tetragonal Cl5 Mn1 Rb3 (I4/mcm) by GGA-PBEsol → E_form -1.71 eV/atom